r2SCAN gives Fe4Ir4Mn4Al3Ga (P-43m) an incompressibility of 150 GPa. PET-OMat-S (machine-learned potential) predicts that LaYBC2 (I4mm) has an incompressibility of 104 GPa.